Computed values

According to PET-OMat-S (machine-learned potential), PtLiAgH2 (space group C2/c, no. 15) has a bulk modulus of 67 GPa. According to PET-OMat-S (machine-learned potential), TaNbAsP (space group Cm) has a bulk modulus of 181 GPa. According to SevenNet-l3i5 (machine-learned potential), HfTiSiGeO8 (space group I-4m2) has a bulk modulus of 220 GPa. At the SevenNet-0 (machine-learned potential) level, RbAlO2 (space group Pna2_1, no. 33) shows a bulk modulus of 58 GPa. At the DFT-PBEsol level, SnSi11 (space group Cm, no. 8) shows a bulk modulus of 87 GPa. According to PET-MAD-S 1.6 (machine-learned potential), zinc-blende CdSe (space group F-43m) has a bulk modulus of 48 GPa. When CdSe (P63mc) is measured, the bulk modulus is 53 GPa. At the MACE-MPA-0 (machine-learned potential) level, ordered Cd0.2Hg0.4Zn0.4Te (space group Imm2, no. 44) shows a bulk modulus of 37 GPa. According to SevenNet-l3i5 (machine-learned potential), Hf2SiGeO8 (space group Immm) has a bulk modulus of 225 GPa. At the DFT-PBEsol level, ordered Cs0.75K0.25Cl0.5I0.5 (space group I4/mmm, no. 139) shows a bulk modulus of 12 GPa. According to DFT-r2SCAN, AlGaAsSb (space group Pm) has a bulk modulus of 62 GPa. According to PET-OMat-S (machine-learned potential), Ca3S2Se (space group P-6m2, no. 187) has a bulk modulus of 53 GPa. At the DFT-PBE level, PdPtCu6 (space group Fm-3m, no. 225) shows a bulk modulus of 159 GPa. According to MACE-MPA-0 (machine-learned potential), BaSrTiSnO6 (space group Pmmm, no. 47) has a bulk modulus of 149 GPa. According to PET-OMat-S (machine-learned potential), OsCoSb4 (space group P2/m, no. 10) has a bulk modulus of 110 GPa. According to SevenNet-0 (machine-learned potential), HfZr2Ti3NiAl2 (space group Amm2, no. 38) has a bulk modulus of 101 GPa. At the DFT (LDA) level, ordered Mg2Si0.5Ge0.5 (space group P4/mmm, no. 123) shows a bulk modulus of 59 GPa. According to SevenNet-l3i5 (machine-learned potential), Sn2Ge2CSi7 (space group Cm, no. 8) has a bulk modulus of 69 GPa. At the PET-OMat-S (machine-learned potential) level, Sc3B5AsP7 (space group Pm) shows a bulk modulus of 57 GPa. According to optB88-vdW, Ag (space group Fm-3m, no. 225) has a bulk modulus of 91 GPa. Experiment gives Ag (Fm-3m) a bulk modulus of 101 GPa. At the DFT-PBEsol level, ordered K0.5Li1.5TlI1.5Br1.5 (space group Cm, no. 8) shows a bulk modulus of 20 GPa. At the rVV10 level, Y2InCu (space group P4/mmm) shows a bulk modulus of 65 GPa. According to SevenNet-0+D3(BJ) (machine-learned potential), Sn3S2Se4 (space group Cm, no. 8) has a bulk modulus of 37 GPa. At the PET-OMAD-S+D3(BJ) (machine-learned potential) level, In6As3Sb2P (space group P31m, no. 157) shows a bulk modulus of 55 GPa. At the DFT-PBE level, ordered In0.5Ga0.25Al0.25As (space group Pmm2, no. 25) shows a bulk modulus of 54 GPa.